Calculated properties

PBEsol gives the band of the Si-O stretch of OH bonded to Si (mixed with the motion of the slab's own bonds; bend of OH bonded to Si; 5 modes per cell) at the reacting site before the step O-Hf(C5H5)(OH)2* + H2O → O-Hf(OH)3* + CpH (earlier: HfCp(NMe2)3 binds at O-H and loses NMe2 as HNMe2, then H2O replaces the grafted group's NMe2 with OH, releasing HNMe2 (twice)) on α-cristobalite SiO2(101) with 4.9 single silanols per nm² (1.6 nm² cell) (remark: not checked against measurements) an out-of-plane IR intensity per cell of 180 km/mol.
PBEsol gives the band of the Ge-H stretch of GeH bonded to three Si (one mode per cell) at the reacting site after the step H2O(g) → OH* + H* (at the two atoms of one dimer (bare Si and bare Ge)) on clean Si(001)-2×1 (2.4 nm² cell) (remark: not checked against measurements; the product may have lower forms; rough, from few k-points) an in-plane IR intensity per cell (x + y) of 65 km/mol.